Simulation summary

We ran G0W0 from r2SCAN on Cs2Rb3Sr2Ta2O8F3 (P-1) (start: r²SCAN) and found that its minimum direct G0W0 band gap (r2SCAN starting point) is 6.23 eV and its r2SCAN-based G0W0 direct–fundamental gap difference is 0.00 eV.
We ran G0W0 from r2SCAN on F1 H1 In1 N1 (P2<sub>1</sub>) (start: r²SCAN) and found that its minimum direct G0W0 band gap (r2SCAN starting point) is 3.62 eV and its r2SCAN-based G0W0 direct–fundamental gap difference is 0.07 eV.
When Al1 Na1 Se2 (I4/mcm) (start: r²SCAN) is calculated with G0W0 from r2SCAN, the minimum direct G0W0 band gap (r2SCAN starting point) is 4.31 eV and the r2SCAN-based G0W0 direct–fundamental gap difference is 0.30 eV.
When Al1 Cl8 Nb1 (Cmcm) (start: r²SCAN) is calculated with G0W0 from r2SCAN, the minimum direct G0W0 band gap (r2SCAN starting point) is 4.78 eV and the r2SCAN-based G0W0 direct–fundamental gap difference is 0.02 eV.